Computed values

| crystal | symmetry | functional | remark | formation energy [eV per atom] |
|---|---|---|---|---|
| In2O2ClBr | Pmm2 | r2SCAN+rVV10 | doubtful: it includes the strain energy of another functional's geometry | -1.67 |
| KTe2Se6 | R-3m | PBEsol | - | -0.03 |
| Ta3Ga intermetallic | Pm-3n | BLYP | - | 0.00 |
| CdLiPO4 | I-4 | r2SCAN | doubtful: it includes the strain energy of another functional's geometry | -2.26 |